DFT results

Crystal, System, Method, Remark, Result
w-ZnS:Mg with Mg at 33.3% of cation sites, "zero external stress, random alloy modelled by one Zn32Mg16S48 SQS", r2SCAN+rVV10, -, average AIM (Bader) charge of Zn 0.97 e; average AIM (Bader) charge of Mg 1.67 e; average AIM (Bader) charge of S -1.21 e
first transition state (TS1) for NH2O⁻ attack on SiH2(OH)-GeH3 (a cluster representing SiGe) leading to Si–Ge bond rupture in water, "3 further explicit waters, etchant at 1 mol/L, associative path; at this point: Si-O forms and H transfer", ωB97M-V/SMD//B3LYP-D4, -, "Si-Ge Wiberg bond order (bond to the leaving group) 0.94; intrinsic atomic orbital (IAO) charge on the Si center 0.90 e; charge of the departing Ge atom in the intrinsic atomic orbital basis 0.17 e; WBI(Si–O, forming) 0.15"
underdense amorphous InGaZnO4 of density 5.53 g/cm³, "In atom (bonded to 5 O; 3.72 Å from the defect) at an O vacancy with one H 2.6 Å away (charge -1; as H on metal; the missing O was bonded to 2 In and 1 Zn; the metals nearest to the vacant site are In at 1.5 Å, In at 1.9 Å, Zn at 3.3 Å, Zn at 3.4 Å and Zn at 3.5 Å)", HSE06 on r2SCAN geometries, "such values missed their lab check, which had only other elements; a learned potential made the glass; the structure isn't a minimum in HSE06; metals trap two of the electrons, and in HSE06 such forms are almost never as stable as charge +1", ¹¹⁵In C_Q -196 MHz
polar orthorhombic (Pca21) ZrO2 with Zn on 6.25% of the cation sites and W on 6.25% of the cation sites, "no applied stress, random alloy modelled by one Zr28Zn2W2O64 SQS, single-domain, axis convention: 1 the longest axis, 3 parallel to P on the fluorite-referenced branch", r2SCAN+rVV10, not checked against measurements, stiffness coefficient C11 323 GPa; stiffness coefficient C22 360 GPa; stiffness coefficient C33 358 GPa; stiffness coefficient C23 120 GPa; stiffness coefficient C13 94 GPa; stiffness coefficient C12 124 GPa
(2×1) Ge(100) with one bromine atom chemisorbed on each atom of the surface dimers, "etch step (*Ge)2(*GeBr)GeBr + HF(g) → (*Ge)2GeBrF + *GeHBr (HF breaking the Ge-Ge dimer bond), 1.28 nm² surface cell", r2SCAN+rVV10, -, "transition-state shift in the cell's outward dipole moment, referenced to the surface before the step -0.02 e Å; transition-state Hirshfeld charge of the reacting fluorine atom -0.11 e; transition-state Hirshfeld charge of the reacting hydrogen atom 0.05 e; change in the slab's outward dipole per simulation cell from the unreacted surface to the products before desorption -0.06 e Å"
amorphous In-Ga-Zn oxide (In:Ga:Zn = 3:2:1), "Ga atom (bonded to 4 O at 1.82 to 1.90 Å), defect-free, quenched sample 8", r2SCAN with semicore states, such values missed their lab check; a learned potential made the glass, ⁷¹Ga C_Q 23.0 MHz
α-cristobalite SiO2(101) with a single-silanol density of 4.9 nm⁻², "band of the O-H stretch of hydrogen-bonded OH bonded to Si (one mode per cell) at the reacting site after the step O-Ru(C5H5)* + HCOOH → O-Ru(O2CH)* + CpH (earlier: RuCp2 binds at O-H and loses Cp as CpH), cell area 1.6 nm²", r2SCAN+rVV10, not checked against measurements; the product may have lower forms, "infrared intensity I⊥ (per cell, field perpendicular to the surface plane) 210 km/mol"
"a-SiOCN (11 at.% H, Si40O40N18C10H14 supercell)", "reaction Si-C + HCl → Si-Cl + H-C of one molecule with one Si-C bond, one representative site, d(Si–C) = 1.88 Å, attacked Si bound to 2 O + 2 C, leaving C to 2 H + 2 Si, ∠Si–C–X = 106°, 107°, 120°", rev-vdW-DF2 on r2SCAN+rVV10 geometries, "barely checked against measurements; the glass is a bond-switching model; probably about 0.2 eV too low, to judge by coupled cluster on molecules", relative TS energy ΔETS (w.r.t. the gas-phase reactant and guest-free glass) 1.62 eV; barrier height from the molecule's lowest-energy configuration adjacent to the bond 2.05 eV
gas-phase dissociation LaCp2H⁻ → LaCp2⁻ + H, -, ωB97M-V//ωB97X-D3(BJ), not checked against measurements; a ground state's spin is unsure; spin-contaminated, fragmentation energy at 0 K 3.02 eV
pre-reactive complex in the gas-phase insertion reaction of WOCl4 with SiHCl to give WO(SiHCl2)Cl3, spin singlet, PBE0-D3(BJ)//ωB97X-D3(BJ), not checked against measurements, H − H(separated reactants) at 298 K -80.5 kJ mol⁻¹
oxo-transfer reaction Pt(CH2CHCH2)2 + N2O → PtO(CH2CHCH2)2 + N2 in the gas phase, -, ωB97X-D3(BJ), "a species has a lower, rearranged form", ΔS_rxn at 298 K and 1 bar 20.9 J/(mol K); zero-point energy correction to the reaction enthalpy -6.1 kJ mol⁻¹
amorphous HfO2 surface at a coverage of 6.7 OH per nm², "C atom (in C12H33HfN4; bonded to 2 H, N and C; C-N 1.45 Å, C-C 1.52 Å; one of 3 alike) of reacted Hf(NEtMe)4 (turned into C12H33HfN4 (with H from the slab, on O)), at a coverage of 0.42/nm²", PBEsol ΔSCF on r2SCAN+rVV10 geometries, "its lab check passed, but had no case like this; one small patch, and a learned potential made the glass; other products may be lower", "C 1s BE (vs. E_vac of the adsorbate-free surface, one-point calibration to experiment) 289.93 eV"